r2SCAN+rVV10 run on tetragonal KMgBi (#129) finished: bulk elastic modulus = 24 GPa
r2SCAN run on orthorhombic CePd₆O₈ (#71) finished: bulk elastic modulus = 158 GPa
r2SCAN run on rhombohedral Mg₃Al₃N₅ (#160) finished: bulk elastic modulus = 160 GPa
r2SCAN run on Fe3AlSn2 (P6/mmm) finished: bulk elastic modulus = 108 GPa